Calculated properties

LiSn (space group P2/m), r2SCAN structure, axes b < a < c by r2SCAN + SOC => resistivity-mean free path product ρλ in the constant-λ approximation (from the orientationally averaged conductivity) 14.1 ×10⁻¹⁶ Ω m²
F-terminated α-Al2O3(0001) (10.2 F/nm²), reaction AlBr3* → Al vacancy + AlBr3(g) at a top Al atom (originally bonded to 3 F and 3 O), surface: rebuilt, cell area: 1.37 nm² by HSE06-D3(BJ)//r2SCAN+rVV10 (remark: not checked against measurements; a state may be metastable; the starting site has a lower form; the surface has many rebuilt forms, and lower ones may exist) => desorption energy of the volatile etch product 4.50 eV
hydrogenated amorphous silicon carbonitride (SiCN:H) with 39% H (modelled as Si36N22C28H54), one NH3 molecule, at one cell's bottleneck, centred 1.9 Å from the nearest atom of the undisturbed glass, closest contact N to H 2.02 Å by r2SCAN+rVV10 (remark: the glass is a bond-switching model) => length of the jump through the saddle point 4.6 angstrom, maximum net displacement of a glass atom in the jump over the barrier 2.1 angstrom, barrier height of that single hop above the higher of its two minima, at coarser numerical settings 0.34 eV, saddle-point energy of that single hop relative to its lower-energy endpoint (lower-precision settings) 0.37 eV
slab model of the orthorhombic Pca21 ZrO2 (110) surface (free-standing, 8 cation layers), polar axis along c, 5 H2O adsorbed on each surface per 37 Å² cell by r2SCAN+rVV10 (remark: the same calculation in HSE06 missed its lab check; some molecules are loosely bound and turn easily; sensitive to the arrangement of H; the k-mesh can miss a band edge) => IP (bulk VBM, average of both sides) 5.76 eV
scission of surface-bound COH into surface-bound OH and a carbon adatom on the Al/Rh termination of RhAl(110) by RPBE//rev-vdW-DF2 (remark: not checked against measurements) => reaction energy with each species adsorbed separately 0.71 eV
Rh (space group Fm-3m), Si on Rh's site at the coherent twin boundary on (111) by r²SCAN (remark: this method missed its lab check) => Δγ per 1% of sites (dilute random solution estimate) -5.2 mJ/m²
fluorosilicate glass (SiOF) with 7% F (modelled as Si36F8O68), reaction Si-O + HCl → Si-Cl + H-O of one molecule with one Si-O bond, at one 1.62 Å bond picked for a low product, with the attacked Si bonded to 1 F and 3 O, and the leaving O to 2 Si at an angle of 135° to the bond by rev-vdW-DF2 on r2SCAN+rVV10 geometries (remark: the same calculation in r2SCAN+rVV10 missed its lab check on reaction energies; the glass is a bond-switching model) => E(product) − E(empty glass) − E(free molecule) -0.22 eV
the reaction Al(C2H5)3* → Al(C2H5)2* + C2H5* on Al-terminated θ-CuAl2(001) precovered with 2.2 dmap per nm², 1.83 nm² cell, dmap: 1-dimethylamino-2-propoxide by rev-vdW-DF2 (remark: this method missed its lab check on clean surfaces' barriers; the layer rearranges into a higher form than its reference, and a lower one may exist; it binds differently on the clean surface; the clean surface's cell may differ in width) => change in transition-state energy from the clean surface, with both energies relative to the gas 1.01 eV